Simulation summary

crystal	system	functional	F_restoring on Ge at t = 268.82 fs [eV/Å]
Ge(100)-(2×1):H with one H per dimer Ge atom	recoil ejection of Ge from the surface, kick along the outward normal to Ge, 4 Ge-Ge bonds to the surface, 2.72 Å below the highest atom, 1.28 nm² cell at 0 K, one trajectory at 10.96 eV recoil	r2SCAN molecular dynamics	0.25